1. rhombohedral MnTa2W3 (R-3m, #166), fixed Ta2V3Mn cell: HSE06 calculated band gap 0.0 eV
2. RbAg2AuS2 (C2/m), -1.6% biaxial strain in the (010) plane: r2SCAN εs 8
3. rhombohedral La2PSe (R-3m, #166): PBEsol cell volume per atom 27 Å^3/atom
4. monoclinic Cd6S5Te (Cm, #8): r2SCAN cell volume per atom 27 Å^3/atom
5. tetragonal LaTi2Zn4 (I4/mmm, #139): PBEsol bulk modulus B0 95 GPa
6. tetragonal Cs2F5MoO (I4mm, #107): PBEsol bulk modulus B0 15 GPa
7. MoB3 (R-3m), +0.8% biaxial strain in the (0001) plane: PBEsol cell volume per atom 9 Å^3/atom
8. CHf2Se MAX phase: SevenNet-0 (machine-learned potential) ΔHf -1.2 eV atom⁻¹
9. orthorhombic Ag2GeSTe2 (Cmc21, #36), P = 1 GPa: r2SCAN calculated minimum vertical band gap 0.491 eV
10. tetragonal Al3Ru2 (I4/mmm, #139), under uniaxial strain of +1% in the [100] direction: PBEsol lowest optical-branch frequency at the BZ center (negative for an imaginary mode) 143.1 cm^-1
11. tetragonal Ni2Ta3 (I4/mmm, #139): optB86b-vdW DOS near EF (about ±0.2 eV) 0.768 states/eV per atom
12. tetragonal Ge3LaPt (I4mm, #107), under uniaxial strain of +1.5% in the [001] direction: HSE12s DOS near EF (about ±0.2 eV) 0.192 states/eV per atom, strain energy Es 1.762 meV atom⁻¹, stress along the uniaxial loading direction (positive for tension) 1.790 GPa
13. tetragonal CdHg2Te4Zn (P-4m2, #115): r2SCAN cell volume per atom 34 Å^3/atom
14. monoclinic AlVO4 (aluminum vanadate) (C2/m, #12): WC cell volume per atom 11 Å^3/atom
15. orthorhombic Ag5Ni (Cmmm, #65), (001) biaxial strain, ε = +1.5%: r2SCAN DOS near EF (about ±0.2 eV) 0.349 states/eV per atom, strain energy Es 1.588 meV atom⁻¹, average in-plane stress (σxx + σyy)/2 (tensile > 0) 0.987 GPa
16. tetragonal SSeSi2Zr2 (P4mm, #99): r2SCAN (remark: doubtful) E_mix (ref. ZrSiS and ZrSiSe, both P4/nmm) 8.727 meV atom⁻¹
17. HfNbSnC (P-3m1): rVV10 ΔHf -0.6 eV atom⁻¹
18. orthorhombic CdTe2Zn (Pmm2, #25): HSE06 lowest optical-branch frequency at the BZ center (negative for an imaginary mode) 29.50 cm^-1
19. cubic HfIrLiPb (F-43m, #216): PBEsol (remark: doubtful) εs 29
20. tetragonal Cu2Ni (I4/mmm, #139), under uniaxial strain of -2.4% in the [110] direction: optPBE-vdW cell volume per atom 12 Å^3/atom
21. monoclinic Al3In2N4Sb (Cm, #8): r2SCAN cell volume per atom 15 Å^3/atom
22. tetragonal Hg3Mg2Te5 (I-4m2, #119): PBEsol (remark: without LO-TO splitting) ω_max(Γ) 269 cm^-1
23. trigonal Ge3Ru2Si (P3m1, #156): r2SCAN DOS near EF (about ±0.2 eV) 0.438 states/eV per atom, isotropically averaged Drude plasma energy 3.100 eV, free-carrier plasma energy in the ab plane 3.285 eV, c-axis unscreened plasma energy 2.692 eV, ρ0λ averaged over transport directions 20.84 10⁻¹⁶ Ω m², in-plane ρλ product 19.05 10⁻¹⁶ Ω m²
24. HfNb2AlC4 (Pmmm): PBEsol room-temperature resistivity 26 uOhm cm
25. rock-salt magnesium selenide: PBEsol ΔHf -1.3 eV atom⁻¹ [measured: formation enthalpy = -272 kJ/mol (NaCl type (B1), 298 K)]
26. hexagonal In3Rh2Sc3 (P-62m, #189): rVV10 calculated band gap 0.0 eV
27. Cs2NaGaI4 (P2/m): PBEsol effective mass of electrons 0.50 m_0
28. TaNbC2 (I41/amd): HSE06 calculated band gap 0.0 eV
29. tetragonal AsCaNNi (P4/nmm, #129): BEEF-vdW DOS near EF (about ±0.2 eV) 0.465 states/eV per atom
30. BaCO3 (R3m): HSEsol calculated band gap 6.3 eV
31. laitakarite (Bi4Se3) (R-3m, #166), (0001) biaxial strain, ε∥ = +3%, ε⊥ = 0: GFN1-xTB (tight binding) (remark: without LO-TO splitting) ω_max(Γ) 184 cm^-1
32. tetragonal Mg2PbSb4Si (I-4, #82), (001) biaxial strain, ε = +1.6%: HSE12 calculated minimum vertical band gap 0.993 eV, strain energy Es 2.749 meV atom⁻¹, average in-plane stress (σxx + σyy)/2 (tensile > 0) 0.833 GPa